Simulation summary

Calculations on defect chalcopyrite zinc indium telluride with an optimally tuned hybrid (PBE-based) yield a tuned share of exact exchange at short range of 30.6 % and a spread of the Wannier function that it's tuned on of 3.37 Å².

Calculations on MoLuO<sub>4</sub> (C2/c) with HSE06 yield a largest atomic moment of 0.46 μB, a magnetisation of 0.00 T and a lead of parallel spins over the best other order of -4 meV per magnetic atom.

With r²SCAN+rVV10, we obtain for Ga<sub>2</sub>GeTe (I-42d) a volume of 26.1 Å³/atom.

Calculations on Co<sub>6</sub>Fe (R-3) (double counting: fixed, bands: r2scan, kelvin: 600, wavelength: 5000) with r²SCAN+DMFT at 600 K with a fixed double counting yield a paramagnet's gap in DMFT's optics of 0.0 eV, a reflectance at 5000 nm by DMFT of 93 %, an absorption coefficient at 5000 nm by DMFT of 54.6 per μm, a weight of the conductivity under 0.5 eV by DMFT, as a share of the bands' of 73 %, a solar absorptance of a flat surface by DMFT of 23.2 % and a daylight transmittance of a metal's 10 nm film by DMFT of 20 %.